Crystal  Case  Functional  Remark  Integrated IR absorption intensity per cell, polarised along the surface normal [km/mol]
H-passivated Si(100)-2×1 surface made up of H–Si–Si–H dimers  band of the skeletal bend at N bonded to two C and Hf (mixed with the skeletal bend at Hf bonded to three N and Si; the 3rd highest in wavenumber of 3 such; 2 modes per cell) at the reacting site after the step Si-H* + Hf(NEt2)4 → Si-Hf(NEt2)3* + HNEt2, slab model with a cell area of 1.2 nm²  rev-vdW-DF2  not checked against measurements; the product may have lower forms  2.4